Computed values

Crystal & System & Theory & Remark & log₁₀ of the equilibrium fractional surface coverage of the undissociated molecule at 250 °C, reactions excluded \\
\hline
a-SiO2 with a surface OH coverage of 4.1 per nm² & tricarbonyl(1,3-cyclohexadiene)ruthenium adsorbed, 1.45 nm² surface unit cell, gas-phase pressure of 10 Pa & transition-state theory on ωB97M-V//r2SCAN+rVV10 & not checked against measurements; one patch of a glass that a learned potential made; the slab has a lower form & -6.7 \\